Computed values

According to HSE, a neutral missing Zn atom (site 2 of 3) in SrMg2Zn9 (space group C2/m, #12) (36-atom cell) has a density of states within about 0.4 eV of the Fermi level of 0.257 states/eV per atom.